Crystal	Symmetry	Case	Functional	Remark	Result	experiment
tetragonal V₂PtNi₃	P4/mmm, no. 123	fixed V₂FeNi₃ cell	HSE	-	mean density of states in a window of roughly ±0.2 eV centred on EF 0.672 states/eV per atom	-
rhombohedral Ga	R-3m, no. 166	-	WC	-	mean density of states in a window of roughly ±0.2 eV centred on EF 0.426 states/eV per atom	-
cubic TaRu₃	Pm-3m, no. 221	-	PBEsol+SOC	-	mean density of states in a window of roughly ±0.2 eV centred on EF 1.100 states/eV per atom; mean carrier speed at the Fermi energy 4.785 10⁵ m/s; G_VRH 146.2 GPa; Young's modulus (Voigt–Reuss–Hill average) 378.2 GPa; elastic stiffness constant C11 436.7 GPa; elastic stiffness constant C12 238.8 GPa	-
TaSiGe	P3112	-0.8% uniaxial strain along [0001]	MS-PBEl	-	mean density of states in a window of roughly ±0.2 eV centred on EF 0.340 states/eV per atom	-
hexagonal Zr₃Co₂Cu₃	P-62m, no. 189	[0001] axis strained uniaxially by -0.75%	r²SCAN	-	mean density of states in a window of roughly ±0.2 eV centred on EF 0.826 states/eV per atom; total energy per atom referenced to zero strain 0.133 meV/atom; tension-positive uniaxial stress -0.728 GPa	-
rhombohedral LaMoN₂	R-3m, no. 166	-	r²SCAN	-	mean density of states in a window of roughly ±0.2 eV centred on EF 0.555 states/eV per atom; mean carrier speed at the Fermi energy 3.326 10⁵ m/s	-
orthorhombic Ta₂TiBi	Cmcm, no. 63	-	r²SCAN	-	mean density of states in a window of roughly ±0.2 eV centred on EF 0.763 states/eV per atom	-
Rh8Cu	I4/mmm	-	r²SCAN	-	mean density of states in a window of roughly ±0.2 eV centred on EF 1.586 states/eV per atom	-
V5RuGe2	P-4m2	-	HSE03	-	mean density of states in a window of roughly ±0.2 eV centred on EF 0.420 states/eV per atom	-
tetragonal UGeSe	I4/mmm, no. 139	-	r²SCAN	-	mean density of states in a window of roughly ±0.2 eV centred on EF 0.920 states/eV per atom; spin polarisation near the Fermi level 77.72 %; largest atomic spin magnetic moment 2.160 μ_B	ordered moment = 0.3 μB (UGeTe type, for U)
tetragonal CaCoSb₂	P4/nmm, no. 129	-	HSE	-	mean density of states in a window of roughly ±0.2 eV centred on EF 0.246 states/eV per atom; spin polarisation near the Fermi level 31.96 %; largest atomic spin magnetic moment 1.796 μ_B	-
Hg2CdTe3	I4/mmm	-	r²SCAN	-	mean density of states in a window of roughly ±0.2 eV centred on EF 0.488 states/eV per atom	-
alpha-Ta2C	P-3m1	-1.5% biaxial strain in the (10-10) plane	r²SCAN	-	mean density of states in a window of roughly ±0.2 eV centred on EF 0.232 states/eV per atom; total energy per atom referenced to zero strain 11.04 meV/atom; avg. in-plane stress (+ = tension) -8.564 GPa	-
tetragonal Ta₄N₅	I4/m, no. 87	under biaxial strain of -3% in the (100) plane, other dimensions fixed	GGA-PBEsol	-	mean density of states in a window of roughly ±0.2 eV centred on EF 0.163 states/eV per atom; total energy per atom referenced to zero strain 57.96 meV/atom; avg. in-plane stress (+ = tension) -30.04 GPa	-
SnTe2	P63mc	-1% biaxial strain in the (0001) plane	rev-vdW-DF2	doubtful: it relaxed to a cell whose proportions differ from the given one's by over 8%	mean density of states in a window of roughly ±0.2 eV centred on EF 0.569 states/eV per atom; total energy per atom referenced to zero strain 1.167 meV/atom; avg. in-plane stress (+ = tension) -0.571 GPa	-
orthorhombic Ru₃Rh₄Co	Amm2, no. 38	-	GGA-PBEsol	-	mean density of states in a window of roughly ±0.2 eV centred on EF 1.254 states/eV per atom; largest atomic spin magnetic moment 0.000 μ_B	-